First-principles data

hydroxylated wz-ZnO(0001) with 5.6 bridging OH per nm², reaction O-H* + Ta(NMe2)5 → O-Ta(NMe2)4* + HNMe2 (first ligand exchange), 1.08 nm² cell / r2SCAN+rVV10 (remark: the polar slab has an unscreened field) / d(H–N) at the TS (bond formed): 1.26 angstrom / d(Ta–O) at the TS (bond formed): 2.11 angstrom / TS bond length of the O–H bond that is cleaved: 1.25 angstrom / TS bond length of the Ta–N bond that is cleaved: 2.32 angstrom / lower bound on the imaginary frequency of the transition state: 804 cm⁻¹
hydroxylated α-Al2O3(0001) surface bearing 15.3 bridging OH per nm², reaction O-Ta(NtBu)(NEt2)2* + H2O → O-Ta(NtBu)(NEt2)(OH)* + HNEt2 (co-reactant's ligand exchange; following O-H* + Ta(NtBu)(NEt2)3 → O-Ta(NtBu)(NEt2)2* + HNEt2; the grafted Ta is bonded to one O and two OH of the surface), 1.37 nm² cell / r2SCAN+rVV10 / TS bond length of the new H-N bond: 1.28 angstrom / TS bond length of the new Ta-O bond: 2.31 angstrom / TS bond length of the scissile O-H bond: 1.20 angstrom / TS bond length of the scissile Ta-N bond: 2.24 angstrom / lower bound on the imaginary frequency of the transition state: 814 cm⁻¹
(0001) surface of β-Si3N4 covered with NH2 (6.0 nm⁻²) and NH (6.0 nm⁻²), reaction N-H* + Ga(NMe2)3 → N-Ga(NMe2)2* + HNMe2 (first ligand exchange), 1.50 nm² cell / r2SCAN+rVV10 / TS bond length of the new H-N bond: 1.35 angstrom / TS bond length of the new Ga-N bond: 2.02 angstrom / TS bond length of the scissile N-H bond: 1.29 angstrom / TS bond length of the scissile Ga-N bond: 2.02 angstrom / lower bound on the imaginary frequency of the transition state: 1286 cm⁻¹
H-terminated Si(111) (one H per surface Si atom), reaction Si-H* + Zr(NMe2)4 → Si-Zr(NMe2)3* + HNMe2 (ligand exchange on a hydrogen-ended surface), 1.15 nm² cell / r2SCAN+rVV10 / TS bond length of the new H-N bond: 1.33 angstrom / TS bond length of the new Zr-Si bond: 4.71 angstrom / TS bond length of the scissile Si-H bond: 1.81 angstrom / TS bond length of the scissile Zr-N bond: 2.18 angstrom / lower bound on the imaginary frequency of the transition state: 914 cm⁻¹